Computed values

At the r2SCAN ΔSCF level, a Ga atom (with a share of the trapped electrons; neighbours O at 1.96, 2.05, 2.05 and 2.16 Å; nearest metal Ga at 2.88 Å; 1.78 Å from the defect) at an O vacancy (charge 0; the missing O was bonded to 1 In and 2 Ga; nearest metals Ga at 1.8 Å, In at 1.8 Å, Ga at 2.6 Å, Ga at 3.3 Å and Ga at 3.3 Å) in amorphous In-Ga-Zn oxide (In:Ga:Zn = 1:4:1) (remark: not checked against measurements; a learned potential made the glass) shows a ΔEB(Ga 2p) with respect to the pristine-film Ga average of -0.39 eV.
At the PBEsol ΔSCF on HSE06 geometries level, a Ga atom (bonded to 3 N at 1.88 Å and 1 H at 1.93 Å; bonded to the added H; 1.7 Å into the GaN from the interface at the Ga face (0001) of GaN) at interstitial H (charge +1; 0.2 Å into the Al0.25Ga0.75N from the interface at the Ga face (0001) of GaN) in a stack of Al₀.₂₅Ga₀.₇₅N/GaN(0001) with the Al₀.₂₅Ga₀.₇₅N coherently strained to the substrate (remark: atoms' shifts narrowly missed their lab check; one small model of the interface; the alloy is an ordered stand-in) shows a Ga 2p core-level shift (CLS) referenced to the same atom in the defect-free cell of 1.06 eV, an initial-state term of ΔEB(Ga 2p) relative to the same atom in the defect-free model of 1.21 eV and a final-state contribution to the Ga 2p core-level shift relative to the same atom without the defect of -0.15 eV.
According to PBEsol ΔSCF on HSE06 geometries, a Ga atom (bonded to 3 N at 1.87 to 1.89 Å; 6.6 Å from the defect's centre; 1.0 Å into the GaN from the interface at the Ga face (0001) of GaN) at an O vacancy with added H (charge +3; 1.6 Å into the amorphous SiO2 from the interface at the Ga face (0001) of GaN) in a stack of SiO₂/GaN structure with polar interfaces (remark: atoms' shifts narrowly missed their lab check; one small model of the interface; atoms move off their sites; the passivant doesn't stay bonded at the defect; a final state kept from drawing electrons into an empty level) has a ΔEB(Ga 2p) with respect to the mean EB inside the GaN without the defect of 1.78 eV, a ΔE_init(Ga 2p) relative to the mean binding energy inside defect-free GaN of 1.77 eV and a Ga 2p core-level shift due to final-state screening, measured from the interior average of the GaN with the defect absent of 0.01 eV.
According to HSE06 ΔSCF on r2SCAN geometries, a Ga atom (with a share of the trapped electrons; neighbours O at 1.93, 1.93, 2.01 and 2.05 Å; nearest metal In at 2.86 Å; 1.86 Å from the defect) at an O vacancy (charge 0; the missing O was bonded to 1 In and 2 Ga; nearest metals In at 1.5 Å, Ga at 1.9 Å, In at 3.2 Å, Ga at 3.2 Å and Ga at 3.4 Å) in non-crystalline In-Ga oxide of metal composition In:Ga = 2:1 (remark: not checked against measurements; a learned potential made the glass; includes a lasting rearrangement of the glass) has a ΔEB(Ga 2p) with respect to the pristine-film Ga average of -0.44 eV.
According to r2SCAN ΔSCF, a Ga atom (neighbours O at 1.91, 1.94, 1.95 and 2.01 Å; H at 1.65 Å; nearest metal In at 2.87 Å; 1.65 Å from the defect) at an O vacancy with one H 2.0 Å away (charge -1; as H on metal; the missing O was bonded to 1 In and 2 Ga; the metals nearest to the vacant site are In at 1.5 Å, Ga at 2.0 Å, Ga at 2.6 Å, Zn at 3.3 Å and Ga at 3.4 Å) in amorphous In-Ga-Zn-O (In:Ga:Zn = 2:3:1) (remark: not checked against measurements; a learned potential made the glass; it may ionize in a larger cell; metals trap two of the electrons, and in HSE06 such forms are almost never as stable as charge +1; without the cell's charged background, about 0.2 eV higher per unit of positive charge) has a ΔEB(Ga 2p) with respect to the pristine-film Ga average of -0.64 eV.
At the r2SCAN ΔSCF level, a Ga atom (neighbours O at 1.84, 1.90 and 1.94 Å; H at 1.56 Å; nearest metal Ga at 2.98 Å; 1.56 Å from the defect) at an O vacancy holding one H (charge +1; as H on metal; the missing O was bonded to 3 Ga; nearest metals Ga at 1.6 Å, Ga at 2.7 Å, Ga at 3.2 Å, Ga at 3.4 Å and Zn at 3.4 Å) in non-crystalline Ga-Zn oxide of metal composition Ga:Zn = 2:1 (remark: not checked against measurements; a learned potential made the glass; without the cell's charged background, about 0.2 eV higher per unit of positive charge) shows a ΔEB(Ga 2p) with respect to the pristine-film Ga average of -0.06 eV.
At the r2SCAN ΔSCF level, a Ga atom (neighbours O at 1.83, 1.86 and 1.87 Å; H at 1.55 Å; nearest metal Ga at 3.04 Å; 1.55 Å from the defect) at an O vacancy with one H 2.9 Å away (charge -1; as H on metal; the missing O was bonded to 3 Ga; the metals nearest to the vacant site are Ga at 1.3 Å, Ga at 1.6 Å, Ga at 2.6 Å, Ga at 3.5 Å and Ga at 3.5 Å) in amorphous-phase Ga₂O₃ (remark: not checked against measurements; a learned potential made the glass; metals trap two of the electrons; without the cell's charged background, about 0.2 eV higher per unit of positive charge) shows a ΔEB(Ga 2p) with respect to the pristine-film Ga average of -0.05 eV.
According to LAK ΔSCF on r2SCAN geometries, a Ga atom (neighbours O at 1.93, 1.95, 1.96, 1.99, 2.03 and 2.16 Å; nearest metal Ga at 2.90 Å) in non-crystalline In-Ga oxide of metal composition In:Ga = 3:1 (defect-free, quenched sample 8) (remark: not checked against measurements; a learned potential made the glass) has a ΔEB(Ga 2p) with respect to the pristine-film Ga average of -0.13 eV.
At the LAK ΔSCF on r2SCAN geometries level, a Ga atom (neighbours O at 1.76, 1.78 and 1.80 Å; nearest metal Zn at 3.00 Å; 2.09 Å from the defect) at an O vacancy (charge +2; the missing O was bonded to 2 Ga and 1 Zn; nearest metals Ga at 2.1 Å, Zn at 2.6 Å, Zn at 3.0 Å, Ga at 3.3 Å and Zn at 3.4 Å) in non-crystalline Ga-Zn oxide of metal composition Ga:Zn = 1:5 (remark: not checked against measurements; a learned potential made the glass; without the cell's charged background, about 0.2 eV higher per unit of positive charge) shows a ΔEB(Ga 2p) with respect to the pristine-film Ga average of 1.12 eV.
According to HSE06 ΔSCF on r2SCAN geometries, the nearest metal to an H on metal at an O vacancy holding one H (charge +1) in amorphous In-Ga-Zn-O (In:Ga:Zn = 3:1:1) (remark: not checked against measurements; a learned potential made the glass; without the cell's charged background, about 0.2 eV higher per unit of positive charge; some sites include a lasting rearrangement of the glass) has a Ga 2p XPS binding-energy shift from the element's average in the defect-free film (mean over 8 Ga-occupied sites) of 0.13 eV, a min. ΔBE(Ga 2p) (8 Ga sites, vs. mean Ga BE of the defect-free film) of -0.39 eV, a highest Ga 2p core-level shift among 8 Ga sites, relative to the mean Ga 2p binding energy of the defect-free film of 0.65 eV, a Ga 2p XPS binding energy shift from the gallium average of the defect-free film, mean of the 3 sites coordinated to 3 O and 1 H of 0.03 eV, a Ga 2p XPS binding energy shift from the gallium average of the defect-free film, mean of the 5 sites coordinated to 4 O and 1 H of 0.20 eV and an In 3d XPS binding-energy shift from the element's average in the defect-free film (mean over 10 In-occupied sites) of 0.15 eV.
At the HSE06 ΔSCF on r2SCAN geometries level, a Ga atom (neighbours O at 1.87, 1.87 and 1.91 Å; H at 1.62 Å; nearest metal Ga at 2.98 Å; 1.62 Å from the defect) at an O vacancy holding one H (charge -1; as H on metal; the missing O was bonded to 3 Ga; nearest metals Ga at 1.8 Å, Ga at 1.8 Å, Ga at 2.6 Å, Ga at 3.4 Å and Ga at 3.5 Å) in non-crystalline In-Ga oxide of metal composition In:Ga = 1:5 (remark: not checked against measurements; a learned potential made the glass; metals trap two of the electrons, and in HSE06 such forms are almost never as stable as charge +1; includes a lasting rearrangement of the glass; without the cell's charged background, about 0.2 eV higher per unit of positive charge) shows a ΔEB(Ga 2p) with respect to the pristine-film Ga average of 0.56 eV.
According to r2SCAN ΔSCF on HSE06 geometries, a Ga atom (bonded to 4 N at 1.86 to 1.98 Å; 1.9 Å from the defect's centre; 1.7 Å into the GaN from the interface at the N face (000-1) of GaN) at an N dangling bond (backed by three Ga) (charge -1; 1.1 Å into the GaN from the interface at the N face (000-1) of GaN) in a stack of Al2SiO5 on GaN(0001) (remark: atoms' shifts narrowly missed their lab check; one small model of the interface) has a ΔEB(Ga 2p) with respect to the mean EB inside the GaN without the defect of -0.77 eV.